{"compound": "gaseous SbHCl", "system": "name: chlorohydridoantimony", "method": "binary-encounter-Bethe (BEB) theory on Hartree-Fock orbitals with an ωB97M-V threshold", "remark": "not checked against measurements", "maximum total ionisation cross section by electron impact [Å²]": 8.34, "position of the maximum in the electron ionisation cross-section [eV]": 58}